First-principles data

RPBE//rev-vdW-DF2 predicts that cyclo[CCHCHCHCH](ads) + O(ads) → cyclo[CCCHCHCH](ads) + OH(ads) on Ir(100) has an activation barrier from the separately adsorbed reactants of 1.12 eV.
rev-vdW-DF2 gives the reaction Rh(MeCp)* + O* → Rh(cyclo[C(CH2)CHCHCHCH])* + OH* on Rh(100) (remark: this method missed its lab check; a ligand is bound by another atom than usual; an adsorbate's ring lies on the surface, and has nearly left its metal; the barrier may be far too high, as the path may not begin at the reactant's lowest pose) an activation barrier from the separately adsorbed reactants of 1.10 eV.
r2SCAN+rVV10//rev-vdW-DF2 predicts that the reaction Mo((CH3)3CN)2Cl2* + B* → Mo((CH3)3CN)2Cl* + BCl* on Mo(110) precovered with 24.0 B per nm² (supercell area of 1.75 nm²) (remark: the same calculation in rev-vdW-DF2 missed its lab check on clean surfaces' barriers; an adsorbed state may be short-lived; the barrier may be far too high, as the path may not begin at the reactant's lowest pose; the search may have missed a lower arrangement of the layer) has an activation barrier from the separately adsorbed reactants of 3.28 eV.
rev-vdW-DF2 gives H₂O_ads + I_ads → HI_ads + OH_ads on mixed Mo/Si-terminated tetragonal MoSi₂(110) (remark: this method missed its lab check) an activation barrier from the separately adsorbed reactants of 0.87 eV.